{"compound": "Al4Nb7Mo", "space_group": "I4/mmm", "method": "HSE06", "min. optical phonon freq. at Γ (imag. as negative) [cm^-1]": 64.46}
{"compound": "TiGaSi", "space_group": "Cmcm", "method": "r²SCAN", "remark": "without LO-TO splitting", "highest-frequency Γ mode without LO–TO splitting [cm^-1]": 402}
{"compound": "Ta3Zr5", "space_group": "P4/mmm", "method": "LDA (VWN)", "DOS near EF (about ±0.2 eV) [states/eV per atom]": 1.733}
{"compound": "NbRu", "space_group": "Pmmn", "method": "optB88-vdW", "DOS near EF (about ±0.4 eV) [states/eV per atom]": 1.207}
{"compound": "Cs2Te", "space_group": "Fm-3m", "method": "CAM-B3LYP", "calculated minimum direct band gap [eV]": 5.393, "experimental value": "Cs2Te (Pnma): band gap 3.3 eV"}
{"compound": "AgCuCdGeS4", "space_group": "I-4", "method": "PET-MAD-S 1.6 (machine-learned potential)", "B0 [GPa]": 64}
{"compound": "In2Ni2BiSb", "space_group": "P-4m2", "method": "HSEsol", "calculated Eg [eV]": 0.0}
{"compound": "YAlF6", "space_group": "Fm-3m", "system": "under biaxial strain of +1.5% in the (001) plane", "method": "revTPSS", "E_strained − E_unstrained [meV atom⁻¹]": 4.178, "mean in-plane stress σ∥ (positive = tensile) [GPa]": 3.565}
{"compound": "Ir3Ga2Al", "space_group": "P4/mmm", "system": "-0.75% biaxial strain in the (001) plane", "method": "HSE06", "volume per atom [Å³/atom]": 14}
{"compound": "ordered Ta0.5Nb0.5Ni", "space_group": "P4/mmm", "method": "LDA", "volume per atom [Å³/atom]": 14}
{"compound": "In2Si2Te3S3", "space_group": "Cm", "method": "SevenNet-l3i5+D3(BJ) (machine-learned potential)", "volume per atom [Å³/atom]": 26}
{"compound": "Ag3TaSSe3", "space_group": "R3m", "system": "under biaxial strain of -2.25% in the (0001) plane", "method": "PBEsol", "E_strained − E_unstrained [meV atom⁻¹]": 3.107, "mean in-plane stress σ∥ (positive = tensile) [GPa]": -0.763}
{"compound": "Cd6S5Se", "space_group": "P31m", "method": "r²SCAN", "min. optical phonon freq. at Γ (imag. as negative) [cm^-1]": 40.59, "directionally averaged lattice thermal conductivity κL at 300 K [W m⁻¹ K⁻¹]": 9.271, "κ_lat ⊥ c at 300 K [W m⁻¹ K⁻¹]": 8.857, "c-axis component of the lattice thermal conductivity tensor at 300 K [W m⁻¹ K⁻¹]": 10.10, "mean phonon thermal conductivity κph at 300 K, excluding phonon-isotope scattering [W m⁻¹ K⁻¹]": 9.520}
{"compound": "ordered MgS0.4Se0.6", "space_group": "Imm2", "method": "SOGGA", "electron effective mass [m0]": 0.21}
{"compound": "Cr3Si-type Mo3Al", "method": "mBEEF", "DOS near EF (about ±0.4 eV) [states/eV per atom]": 0.418}
{"compound": "Mo3Ag", "space_group": "P2/m", "method": "PET-OMat-S (machine-learned potential)", "E_f [eV/atom]": 0.4}